First-principles data

Within linear response in PBEsol, with spin-orbit coupling, AuPbBi (F-43m, No. 216) is found to have an electron-phonon coupling λ, with spin-orbit coupling of 0.64.
AuCu3-type LaBi3 was studied in linear response in PBEsol, with spin-orbit coupling, where its electron-phonon coupling λ, with spin-orbit coupling equals 1.14.
CuAu-type LiBi was studied in linear response in PBEsol, with spin-orbit coupling, where its electron-phonon coupling λ, with spin-orbit coupling equals 0.62.